ωB97M-V//ωB97X-D3(BJ) run on gas-phase ion-pair formation e⁻ + GeH3(SMe) → GeH2(SMe)⁺ + H⁻ + e⁻ (remark: not checked against measurements) finished: thermochemical threshold at 0 K = 9.63 eV